We ran r2SCAN-D4//ωB97X-D3(BJ) on the gas-phase reaction WH₃Br₂ + H₂ → WH₄Br + HBr (remark: the same calculation in ωB97M-V missed its lab check on transition metals' reaction enthalpies; strong spin-orbit coupling is left out) and found that its reaction enthalpy at 298 K is 153.2 kJ/mol. When the gas-phase reaction Hf(NH₂)₂I₂ + NH₃ → Hf(NH₂)₃I + HI is calculated with r2SCAN-D4//ωB97X-D3(BJ) (remark: the same calculation in ωB97M-V missed its lab check on transition metals' reaction enthalpies), the reaction enthalpy at 298 K is 77.7 kJ/mol. We ran r2SCAN-D4//ωB97X-D3(BJ) on the gas-phase reaction Pt(CH₃O)Cl(CO)₂ + CH₃OH → Pt(CH₃O)₂(CO)₂ + HCl (remark: the same calculation in ωB97M-V missed its lab check on transition metals' reaction enthalpies) and found that its reaction enthalpy at 298 K is 66.8 kJ/mol. When the gas-phase abstraction Cu(hfac)(cod) + OH → Cu(cyclo[CH2CH2CHCHCH2CHCHCH])(hfac) + H2O (cod: 1,5-cyclooctadiene, hfac: hexafluoroacetylacetonate) is calculated with ωB97M-V//ωB97X-D3(BJ) (remark: this method missed its lab check on transition metals' reaction enthalpies), the reaction enthalpy at 298 K is -127.9 kJ/mol, the Gibbs energy of reaction at 100 °C and 1 bar is -133.2 kJ/mol, the Gibbs energy of reaction at 200 °C and 1 bar is -134.6 kJ/mol, the Gibbs energy of reaction at 300 °C and 1 bar is -136.1 kJ/mol and the Gibbs energy of reaction at 400 °C and 1 bar is -137.5 kJ/mol. We ran r2SCAN-D4//ωB97X-D3(BJ) on the gas-phase ligand exchange Pt(CH3)3Cp + Si2H6 → PtH(CH3)2Cp + CH3SiH2SiH3 (remark: not checked against measurements) and found that its reaction enthalpy at 298 K is -52.7 kJ/mol. We ran r2SCAN-D4//ωB97X-D3(BJ) on the gas-phase ligand exchange via proton transfer Zn(C₂H₅)₂ + (CH₃)₃CNH₂ → Zn((CH₃)₃CNH)(C₂H₅) + C₂H₆ and found that its reaction enthalpy at 298 K is -55.1 kJ/mol. When the gas-phase reaction RuF₅ + CH₃CH₂OH → Ru(CH₃CH₂O)F₄ + HF is calculated with ωB97M-V//ωB97X-D3(BJ) (remark: this method missed its lab check on transition metals' reaction enthalpies), the reaction enthalpy at 298 K is -75.4 kJ/mol, the Gibbs energy of reaction at 100 °C and 1 bar is -66.9 kJ/mol, the Gibbs energy of reaction at 200 °C and 1 bar is -64.2 kJ/mol, the Gibbs energy of reaction at 300 °C and 1 bar is -61.6 kJ/mol and the Gibbs energy of reaction at 400 °C and 1 bar is -59.0 kJ/mol. When the gas-phase abstraction Rh(C2H4)2(acac) + O → Rh(CH3C(O)CHC(CH2)O)(C2H4)2 + OH (acac: acetylacetonate) is calculated with PBE0-D3(BJ)//ωB97X-D3(BJ) (remark: the same calculation in ωB97M-V missed its lab check on transition metals' reaction enthalpies), the reaction enthalpy at 298 K is -43.2 kJ/mol. When the gas-phase reaction between Al(C₂H₅)₃ and atomic H yielding Al(CH₃CH)(C₂H₅)₂ and H₂ by abstraction is calculated with ωB97M-V//ωB97X-D3(BJ), the reaction enthalpy at 298 K is -45.3 kJ/mol, the Gibbs energy of reaction at 100 °C and 1 bar is -55.2 kJ/mol, the Gibbs energy of reaction at 200 °C and 1 bar is -58.1 kJ/mol, the Gibbs energy of reaction at 300 °C and 1 bar is -61.1 kJ/mol and the Gibbs energy of reaction at 400 °C and 1 bar is -64.2 kJ/mol. When the gas-phase reaction Mo(NH₂)₂Cl₃ + NH₃ → Mo(NH₂)₃Cl₂ + HCl is calculated with PW6B95-D3(BJ)//ωB97X-D3(BJ) (remark: the same calculation in ωB97M-V missed its lab check on transition metals' reaction enthalpies), the reaction enthalpy at 298 K is 33.0 kJ/mol. We ran ωB97M-V//ωB97X-D3(BJ) on the gas-phase abstraction RhH(CO)4 + O → Rh(CO)4 + OH (remark: this method missed its lab check on transition metals' reaction enthalpies) and found that its reaction enthalpy at 298 K is -141.7 kJ/mol, its Gibbs energy of reaction at 100 °C and 1 bar is -152.2 kJ/mol, its Gibbs energy of reaction at 200 °C and 1 bar is -154.9 kJ/mol, its Gibbs energy of reaction at 300 °C and 1 bar is -157.5 kJ/mol and its Gibbs energy of reaction at 400 °C and 1 bar is -160.1 kJ/mol. We ran PW6B95-D3(BJ)//ωB97X-D3(BJ) on the gas-phase reaction SiBr₃Cl + HCl → SiBr₂Cl₂ + HBr and found that its reaction enthalpy at 298 K is -5.4 kJ/mol. When the gas-phase ligand exchange Ir(CH3)F5 + Al(CH3)3 → Ir(CH3)2F4 + Al(CH3)2F is calculated with ωB97M-V//ωB97X-D3(BJ) (remark: not checked against measurements; strong spin-orbit coupling is left out), the reaction enthalpy at 298 K is -302.1 kJ/mol, the Gibbs energy of reaction at 100 °C and 1 bar is -301.8 kJ/mol, the Gibbs energy of reaction at 200 °C and 1 bar is -302.3 kJ/mol, the Gibbs energy of reaction at 300 °C and 1 bar is -302.9 kJ/mol and the Gibbs energy of reaction at 400 °C and 1 bar is -303.6 kJ/mol. When the exchange reaction MoOCl₄(g) + Ga(CH₃)₃(g) → MoO(CH₃)Cl₃(g) + Ga(CH₃)₂Cl(g) is calculated with r2SCAN-D4//ωB97X-D3(BJ) (remark: not checked against measurements), the reaction enthalpy at 298 K is -53.4 kJ/mol. We ran PBE0-D3(BJ)//ωB97X-D3(BJ) on the exchange reaction VCl₄(g) + Si₂H₆(g) → VHCl₃(g) + SiH₃SiH₂Cl(g) (remark: not checked against measurements) and found that its reaction enthalpy at 298 K is 49.6 kJ/mol. When the gas-phase oxidative addition TaHCp2 + NH3 → TaH2(NH2)Cp2 is calculated with r2SCAN-D4//ωB97X-D3(BJ) (remark: the same calculation in ωB97M-V missed its lab check on transition metals' reaction enthalpies; strong spin-orbit coupling is left out), the reaction enthalpy at 298 K is -89.5 kJ/mol. We ran r2SCAN-D4//ωB97X-D3(BJ) on the gas-phase protolysis MgCp2 + HCOOH → Mg(HCOO)Cp + CpH and found that its reaction enthalpy at 298 K is -60.9 kJ/mol. When the exchange reaction TaH₂(CH₃)Cl₂(g) + AlH₃(g) → TaH₃Cl₂(g) + AlH₂(CH₃)(g) is calculated with PBE0-D3(BJ)//ωB97X-D3(BJ) (remark: not checked against measurements), the reaction enthalpy at 298 K is -4.5 kJ/mol. We ran PBE0-D3(BJ)//ωB97X-D3(BJ) on the gas-phase addition Mo((CH3)3CN)2Cl2 + N2H4 → Mo((CH3)3CNH)((CH3)3CN)(NH2NH)Cl2 (remark: not checked against measurements) and found that its reaction enthalpy at 298 K is -65.1 kJ/mol. When the gas-phase protolysis Pt(CH3O)(CH3)(cod) + CH3OH → Pt(CH3O)2(cod) + CH4 (cod: 1,5-cyclooctadiene) is calculated with ωB97M-V//ωB97X-D3(BJ) (remark: this method missed its lab check on transition metals' reaction enthalpies), the reaction enthalpy at 298 K is -6.1 kJ/mol, the Gibbs energy of reaction at 100 °C and 1 bar is 6.3 kJ/mol, the Gibbs energy of reaction at 200 °C and 1 bar is 9.9 kJ/mol, the Gibbs energy of reaction at 300 °C and 1 bar is 13.5 kJ/mol and the Gibbs energy of reaction at 400 °C and 1 bar is 17.1 kJ/mol. When the gas-phase oxidative addition Rh(EtCp) + H2S → RhH(EtCp)(SH) is calculated with PBE0-D3(BJ)//ωB97X-D3(BJ) (remark: the same calculation in ωB97M-V missed its lab check on transition metals' reaction enthalpies), the reaction enthalpy at 298 K is -212.1 kJ/mol. We ran r2SCAN-D4//ωB97X-D3(BJ) on the exchange reaction InH₂Cl(g) + BH₃(g) → InH₃(g) + BH₂Cl(g) (remark: not checked against measurements) and found that its reaction enthalpy at 298 K is 24.8 kJ/mol. We ran ωB97M-V//ωB97X-D3(BJ) on the gas-phase reaction ScBr₂I + HI → ScBrI₂ + HBr (remark: this method missed its lab check on transition metals' reaction enthalpies) and found that its reaction enthalpy at 298 K is 13.7 kJ/mol, its Gibbs energy of reaction at 100 °C and 1 bar is 14.2 kJ/mol, its Gibbs energy of reaction at 200 °C and 1 bar is 14.4 kJ/mol, its Gibbs energy of reaction at 300 °C and 1 bar is 14.6 kJ/mol and its Gibbs energy of reaction at 400 °C and 1 bar is 14.8 kJ/mol. When the reaction SiH₂(N(CH₃)₂)(OH)(g) + H₂O(g) → SiH(N(CH₃)₂)(OH)₂(g) + H₂(g) is calculated with CCSD(T)//ωB97X-D3(BJ), the reaction enthalpy at 298 K is -107.7 kJ/mol.